[hybrid DFT (HSE06)] NiH2F4 (space group Fdd2, orthorhombic): site magnetic moment (max.) = 1.77 μB, magnetization = 0.00 T, ferromagnetic stabilization energy relative to the lowest competing magnetic order = -14 meV per magnetic atom
[hybrid DFT (HSE06)] CsPdF3 (space group R-3m): site magnetic moment (max.) = 1.43 μB, magnetization = 0.13 T
[r2SCAN+U] Li3Fe5O8 (space group P1, triclinic): site magnetic moment (max.) = 3.70 μB, magnetization = 0.19 T, ferromagnetic stabilization energy relative to the lowest competing magnetic order = -169 meV per magnetic atom
[r2SCAN+U] Na4CoO4 (space group Cmcm, orthorhombic): site magnetic moment (max.) = 3.03 μB, magnetization = 0.00 T, ferromagnetic stabilization energy relative to the lowest competing magnetic order = -16.2 meV per magnetic atom
[r2SCAN+rVV10] KTlMnCl6 (space group Pc, monoclinic): site magnetic moment (max.) = 4.30 μB, magnetization = 0.00 T, ferromagnetic stabilization energy relative to the lowest competing magnetic order = -38 meV per magnetic atom
[r2SCAN+rVV10] EuBeF4 (space group I41/a): site magnetic moment (max.) = 6.79 μB, magnetization = 1.12 T, ferromagnetic stabilization energy relative to the lowest competing magnetic order = 1 meV per magnetic atom
[r2SCAN+rVV10] CsRbMn2H6 (space group Fm-3m, cubic): site magnetic moment (max.) = 3.91 μB, magnetization = 0.00 T, ferromagnetic stabilization energy relative to the lowest competing magnetic order = -82 meV per magnetic atom
[r2SCAN+U+rVV10] Mn(HF2)2 (space group Fddd, orthorhombic): site magnetic moment (max.) = 4.36 μB, magnetization = 0.00 T, ferromagnetic stabilization energy relative to the lowest competing magnetic order = -8 meV per magnetic atom
[r2SCAN+U] CsOsWO6 (space group Imma, orthorhombic): site magnetic moment (max.) = 1.14 μB, magnetization = 0.00 T, ferromagnetic stabilization energy relative to the lowest competing magnetic order = -123 meV per magnetic atom
[r2SCAN+U] Ag3V2F14 (space group C2/m, monoclinic) (remark: the magnetic order is undecided): site magnetic moment (max.) = 0.33 μB, magnetization = 0.03 T, abs((N_↑ − N_↓)/(N_↑ + N_↓)) at EF = 99 %, ferromagnetic stabilization energy relative to the lowest competing magnetic order = 1 meV per magnetic atom
[r2SCAN+U] Sr2FeSbO6 (space group Cmmm, orthorhombic): site magnetic moment (max.) = 3.91 μB, magnetization = 0.00 T, ferromagnetic stabilization energy relative to the lowest competing magnetic order = -192 meV per magnetic atom
[r2SCAN+U] BaMoO3 (space group P4/mmm): site magnetic moment (max.) = 1.05 μB, magnetization = 0.00 T, abs((N_↑ − N_↓)/(N_↑ + N_↓)) at EF = 0.0 %, ferromagnetic stabilization energy relative to the lowest competing magnetic order = -113 meV per magnetic atom
[r2SCAN+U] CaYCrO4 (space group Cmc2_1, orthorhombic): site magnetic moment (max.) = 2.32 μB, magnetization = 0.00 T, ferromagnetic stabilization energy relative to the lowest competing magnetic order = -71 meV per magnetic atom
[DFT (r2SCAN)] Cs5Mn2O6 (space group C2/m, monoclinic): site magnetic moment (max.) = 2.89 μB, magnetization = 0.00 T, ferromagnetic stabilization energy relative to the lowest competing magnetic order = -110 meV per magnetic atom
[r2SCAN+U] KNiCl3 (space group Pnma, orthorhombic): site magnetic moment (max.) = 1.65 μB, magnetization = 0.00 T, ferromagnetic stabilization energy relative to the lowest competing magnetic order = -105 meV per magnetic atom
[r2SCAN+U] FeWCl5 (space group C2/m, monoclinic): site magnetic moment (max.) = 3.57 μB, magnetization = 0.00 T, ferromagnetic stabilization energy relative to the lowest competing magnetic order = -12 meV per magnetic atom
[DFT (r2SCAN)] MnSe (space group Pm-3n, cubic): site magnetic moment (max.) = 4.24 μB, magnetization = 0.00 T, ferromagnetic stabilization energy relative to the lowest competing magnetic order = -138 meV per magnetic atom
[DFT (r2SCAN)] spinel Mn2CrO4 (space group Fd-3m, cubic) (remark: the magnetic order is undecided): site magnetic moment (max.) = 4.06 μB, magnetization = 0.30 T, abs((N_↑ − N_↓)/(N_↑ + N_↓)) at EF = 100 % [experimental value: Mn2CrO4 (spinel): saturation moment per atom 0.154 μB]
[r2SCAN+rVV10] NiF2 (space group R-3m, rhombohedral) (remark: the magnetic order is undecided): site magnetic moment (max.) = 1.72 μB, magnetization = 0.00 T, ferromagnetic stabilization energy relative to the lowest competing magnetic order = 0.0 meV per magnetic atom [experimental value: NiF2 (rutile, P42/mnm): ordered moment 2 μB (for Ni)]
[DFT (r2SCAN)] HfCo5 (space group P63mc): site magnetic moment (max.) = 1.85 μB, magnetization = 1.19 T, abs((N_↑ − N_↓)/(N_↑ + N_↓)) at EF = 55 %, ferromagnetic stabilization energy relative to the lowest competing magnetic order = 91 meV per magnetic atom
[r2SCAN+U+rVV10] CaCrTeO6 (space group C2): site magnetic moment (max.) = 1.67 μB, magnetization = 0.00 T, ferromagnetic stabilization energy relative to the lowest competing magnetic order = -1 meV per magnetic atom
[r2SCAN+U+rVV10] Ti3VO6 (space group C2, monoclinic) (remark: the magnetic order is undecided): site magnetic moment (max.) = 2.10 μB, magnetization = 0.00 T, ferromagnetic stabilization energy relative to the lowest competing magnetic order = -1.7 meV per magnetic atom
[DFT (r2SCAN)] AgFe(CO3)2 (space group R-3, rhombohedral): site magnetic moment (max.) = 3.93 μB, magnetization = 0.00 T, ferromagnetic stabilization energy relative to the lowest competing magnetic order = -29 meV per magnetic atom
[DFT (r2SCAN)] FeCoPt (space group P-3m1, trigonal): site magnetic moment (max.) = 3.18 μB, magnetization = 1.60 T, abs((N_↑ − N_↓)/(N_↑ + N_↓)) at EF = 61 %, ferromagnetic stabilization energy relative to the lowest competing magnetic order = 92 meV per magnetic atom
[DFT (r2SCAN)] MnRhIr2Si2 (space group Pm, monoclinic): site magnetic moment (max.) = 3.91 μB, magnetization = 0.00 T, abs((N_↑ − N_↓)/(N_↑ + N_↓)) at EF = 0.0 %, ferromagnetic stabilization energy relative to the lowest competing magnetic order = -25.4 meV per magnetic atom
[r2SCAN+U] NiNb2O6 (space group P4_2/mnm, tetragonal) (remark: the magnetic order is undecided): site magnetic moment (max.) = 1.71 μB, magnetization = 0.23 T, ferromagnetic stabilization energy relative to the lowest competing magnetic order = 0.0 meV per magnetic atom
[DFT (r2SCAN)] NbV2O6 (space group C2/m, monoclinic): site magnetic moment (max.) = 1.19 μB, magnetization = 0.37 T, abs((N_↑ − N_↓)/(N_↑ + N_↓)) at EF = 100 %, ferromagnetic stabilization energy relative to the lowest competing magnetic order = 21 meV per magnetic atom
[r2SCAN+U+rVV10] Mn(OH)3 (space group P1, triclinic): site magnetic moment (max.) = 4.07 μB, magnetization = 0.90 T, ferromagnetic stabilization energy relative to the lowest competing magnetic order = 15 meV per magnetic atom
[DFT (r2SCAN)] Mn4FeSb4 (space group P6_3/mmc, hexagonal): site magnetic moment (max.) = 3.83 μB, magnetization = 1.12 T, abs((N_↑ − N_↓)/(N_↑ + N_↓)) at EF = 7 %, ferromagnetic stabilization energy relative to the lowest competing magnetic order = 12 meV per magnetic atom
[r2SCAN+U] Sr2CoCrO5 (space group Ima2, orthorhombic): site magnetic moment (max.) = 2.43 μB, magnetization = 0.47 T, abs((N_↑ − N_↓)/(N_↑ + N_↓)) at EF = 100 %, ferromagnetic stabilization energy relative to the lowest competing magnetic order = 6 meV per magnetic atom
[r2SCAN+U] CrVCl2F4 (space group C2/c, monoclinic): site magnetic moment (max.) = 2.41 μB, magnetization = 0.00 T, ferromagnetic stabilization energy relative to the lowest competing magnetic order = -2 meV per magnetic atom
[r2SCAN+U+rVV10] NiCrO3 (space group R3c, rhombohedral): site magnetic moment (max.) = 2.22 μB, magnetization = 1.00 T, abs((N_↑ − N_↓)/(N_↑ + N_↓)) at EF = 100 %, ferromagnetic stabilization energy relative to the lowest competing magnetic order = 43 meV per magnetic atom